We ran r²SCAN+rVV10 on Ruddlesden–Popper Cs2SnI2Cl2 [I4/mmm] and found that its ab-plane hole mass is 0.18 m_e.

We ran r²SCAN+rVV10 on YScAsTe [R3m] and found that its Y 4d contribution to N(EF) in states per eV per Y atom is 1.07, its Sc 3d contribution to N(EF) in states per eV per Sc atom is 0.77, its As 4s contribution to N(EF) in states per eV per As atom is 0.003, its As 4p contribution to N(EF) in states per eV per As atom is 0.055, its Te 5s contribution to N(EF) in states per eV per Te atom is 0.004 and its Te 5p contribution to N(EF) in states per eV per Te atom is 0.050.

We ran r²SCAN on Sr4Hf3TiO12 [P-1] and found that its minimum Ti–O interatomic distance is 1.98 Å, its minimum Hf–O interatomic distance is 2.05 Å and its minimum Sr–O interatomic distance is 2.52 Å.

When CaRhIrGe2 [I-4m2] is calculated with r²SCAN, the average QTAIM atomic volume of Ca is 13.3 Å^3, the average QTAIM atomic volume of Rh is 19.1 Å^3, the average QTAIM atomic volume of Ir is 22.3 Å^3 and the average QTAIM atomic volume of Ge is 17.4 Å^3.

We ran r²SCAN+rVV10 on C14H12N2O4 [P-1] and found that its effective mass of electrons at an angle of 11° to the crystallographic a axis is 2.1 m_e and its me* (2° from [11−1]) is 9.6 m_e.

We ran r²SCAN on Ta13Mo3 [Amm2] and found that its (ρλ)_max (worst transport axis) is 6.30 ×10⁻¹⁶ Ω m².

We ran r²SCAN+U on Ba2VO4 [P21/c] and found that its mh* along b is 12 m_e, its mh* (20° from a*) is 22 m_e and its valence-band hole effective mass at an angle of 20° to c is 42 m_e.

We ran r²SCAN on InTaSe2 [P-6m2] and found that its indium electric field gradient (Vzz) is 5.53 ×10²¹ V/m², its asymmetry parameter η of the In EFG tensor is 0.00, its In quadrupolar coupling constant CQ (absolute value) is 103 MHz, its highest-frequency In NQR line is 17.2 MHz, its tantalum electric field gradient (Vzz) is -12.0 ×10²¹ V/m² and its asymmetry parameter η of the Ta EFG tensor is 0.00.